* Zn2HfO4 in Imma: SevenNet-l3i5+D3(BJ) (machine-learned potential) average volume per atom 11.9 Å3/atom
* ilmenite-type ZnSnO$_3$: MACE-MPA-0 (machine-learned potential) average volume per atom 11.9 Å3/atom
* tetragonal MgTl$_2$SiTe$_4$ in I$\bar{4}$2m, no. 121, uniaxial strain ∥ [100]: +1.5%: AM05 average volume per atom 31.2 Å3/atom
* orthorhombic BaZn$_2$AlGe in Imm2, no. 44: PET-MAD-S 1.6 (machine-learned potential) average volume per atom 21.7 Å3/atom
* monoclinic MgYTeSe in Cm, no. 8: MACE-MPA-0 (machine-learned potential) average volume per atom 25.4 Å3/atom
* LiGaCl4 in I-4: vdW-DF (remark: doubtful: it relaxed to a cell whose proportions differ from the given one's by over 8%) average volume per atom 27.9 Å3/atom
* tetragonal RuIr in P4/nmm, no. 129: r²SCAN average volume per atom 13.9 Å3/atom
* CaZrPt2Al in I-4m2: PET-OMAD-S (machine-learned potential) average volume per atom 20.5 Å3/atom
* orthorhombic ordered YSc$_{0.5}$In$_{0.5}$N$_2$ in Cmmm, no. 65, uniaxial strain ∥ [010]: -2%: r²SCAN average volume per atom 13.3 Å3/atom
* cubic Sr$_2$Cu in Fm$\bar{3}$m, no. 225: r²SCAN average volume per atom 36.7 Å3/atom
* tetragonal MgY$_2$ in P4/mmm, no. 123: r2SCAN+SOC average volume per atom 29.8 Å3/atom
* Pb2CdSnTe4 in P4mm: r²SCAN average volume per atom 32.6 Å3/atom
* tetragonal Ag$_2$CdI$_4$ in I$\bar{4}$2m, no. 121: PET-OMat-S (machine-learned potential) average volume per atom 40.5 Å3/atom
* tetragonal ordered Sr$_{0.25}$Ca$_{0.75}$S in P4/mmm, no. 123: HSE06 average volume per atom 24.4 Å3/atom
* trigonal ordered Mg$_{0.5}$Hg$_{0.25}$Zn$_{0.25}$S in P3m1, no. 156: MACE-MPA-0 (machine-learned potential) average volume per atom 23.4 Å3/atom
* tetragonal V$_3$Al in P4/mmm, no. 123, (100) biaxial strain, ε = -2.4%: PBEsol average volume per atom 13.2 Å3/atom